With optB88-vdW, we obtain for the (001) surface of InMnI3 (C2/m) (10.6 Å film) (remark: not the ground state) an ionization energy of 5.54 eV.